Simulation summary

Within ωB97X-D3(BJ), gaseous InHMeCl⁺ (doublet, cation of: chlorohydrido(methyl)indium) is found to have a Hirshfeld spin population on the methyl ligand of 0.73 and a Hirshfeld spin population on the Cl atom of 0.06.
Within ωB97X-D3(BJ), gaseous GeH2MeCl⁺ (doublet, cation of: chloro(methyl)germane) is found to have a Hirshfeld spin population on the methyl ligand of 0.64 and a Hirshfeld spin population on the Cl atom of 0.12.